formula	space group	case	theory	remark	result
zinc-blende InP	F-43m	Cd on In's site next to Si on In's site, charge 0, Cs symmetry, local vibrational mode: the 7th highest of 8 found about its light atoms, in a phonon gap	r²SCAN	its lab check passed, but had no case like this; further local modes may be missing	harmonic wavenumber 206 cm-1; harmonic wavenumber (³⁰Si in place of ²⁸Si at the defect's Si) 204 cm-1
uncovered (110) face of molybdenum	-	band of the scissor of NH2 bonded to two Mo (2 modes per cell) at the reacting site after the step N2H4 → NH2* + NH2* (N2H4 dissociates at its N-N bond), computational cell 1.1 nm² in area	rev-vdW-DF2	such values missed their lab check in r2SCAN+rVV10; the product may have lower forms	harmonic wavenumber (intensity-weighted mean) 1487 cm-1
(101) face of α-cristobalite SiO$_2$ bearing 2.4 –OSi(CH3)3 and 2.4 –OH groups per square nanometer	-	band of the O-H stretch of weakly hydrogen-bonded OH bonded to Si (one mode per cell) at the reacting site after the step O-H* + HfCl4 → O-HfCl3* + HCl, computational cell 1.6 nm² in area	GGA-PBEsol	such values missed their lab check in r2SCAN+rVV10; one of several forms of this termination; the product may have lower forms	harmonic wavenumber 3695 cm-1
Si(001)-2×1 surface without adsorbates	-	band of the Ge-H stretch of GeH2 bonded to Ge (mixed with the antisymmetric Ge-H stretch of GeH2 bonded to two Ge; the higher in wavenumber of 2 such; one mode per cell) at the reacting site after the step Ge2H6(g) → Ge2H5* + H* (at the two atoms of one dimer (bare Si and bare Ge)), computational cell 2.4 nm² in area	GGA-PBEsol	the product may have lower forms	harmonic wavenumber 2059 cm-1
uncovered (0001) face of ruthenium	-	band of the rock of CH2 bonded to C and Ru (mixed with the bend of CH bonded to two C, Pt and Ru; twist of CH2 bonded to C and Ru; the higher in wavenumber of 2 such; one mode per cell) at the reacting site after the step Pt(MeCp)Me3 → C9H15Pt* + H* (Pt(MeCp)Me3 dissociates at a C-H bond of the ring's methyl), computational cell 1.0 nm² in area	rev-vdW-DF2	such values missed their lab check in r2SCAN+rVV10; the product may have lower forms	harmonic wavenumber 666 cm-1
hydroxylated α-Al$_2$O$_3$(0001) surface with 15.3 bridging OH groups per nm²	-	band of the C-O stretch of CO bonded to Ru (the lower in wavenumber of 2 such; one mode per cell) at the reacting site after the step Ru(dmbd)(CO)3 → Ru(dmbd)(CO)2* + CO (dmbd = 2,3-dimethylbutadiene), computational cell 1.4 nm² in area	rev-vdW-DF2	such values missed their lab check in r2SCAN+rVV10; the product may have lower forms	harmonic wavenumber 1916 cm-1
β-Si$_3$N$_4$(0001) functionalized with NH$_2$ at 6.0/nm² and NH at 6.0/nm²	-	band of the bend of CH bonded to two C and Ru (mixed with the C-C stretch of CH bonded to two C and Ru; the 2nd highest in wavenumber of 4 such; one mode per cell) at the reacting site after the step N-H* + Ru(EtCp)(dmpd) → N-Ru(EtCp)* + Hdmpd (dmpd = 2,4-dimethylpentadienyl), computational cell 1.5 nm² in area	r2SCAN+rVV10	such values missed their lab check in r2SCAN+rVV10; the product may have lower forms	harmonic wavenumber 1236 cm-1
uncovered (111) face of iridium	-	band of the antisymmetric Ir-O stretch of O bonded to three Ir (2 modes per cell) at the reacting site after the step RuO4 → RuO3* + O*, computational cell 1.0 nm² in area	GGA-PBEsol	such values missed their lab check in r2SCAN+rVV10; the product may have lower forms	harmonic wavenumber (intensity-weighted mean) 366 cm-1
diamond-cubic germanium	-	complex of N at a substitutional site and Al at a substitutional site, at the measured lattice, charge -2, Cs symmetry, local vibrational mode: the highest of 5, shared by the defect's N and Al	RPBE	the cell may be too small	harmonic wavenumber (64-site cell, one k-point) 634 cm-1
bare monoclinic HfO2(-111)	-	band of the antisymmetric C-H stretch of CH3 bonded to N (the 2nd highest in wavenumber of 3 such; 2 modes per cell) at the reacting site after the step SiMe2(NMe2)2 → SiMe2(NMe2)* + NMe2*, 1.3 nm² cell	rev-vdW-DF2	such values missed their lab check in r2SCAN+rVV10; the product may have lower forms	harmonic wavenumber (intensity-weighted mean) 2973 cm-1
hexagonal La2O3	P-3m1	N on O's site next to a vacancy of La, charge +4, at a 4-fold site of O, C1 symmetry, local vibrational mode: the 2nd highest of 6	PBEsol at r2SCAN's lattice	its lab check passed, but had no case like this	harmonic wavenumber 1312 cm-1
cubic yttrium oxide	Ia-3	complex of an Al atom occupying an Y lattice site and an Al atom occupying an Y lattice site, charge 0, C1 symmetry, local vibrational mode: the 3rd highest of 3, mostly of atoms other than the defect's Al and Al	r²SCAN	its lab check passed, but had no case like this; the structure may be metastable in r2SCAN; may lie within the host's longitudinal optical band	harmonic wavenumber 637 cm-1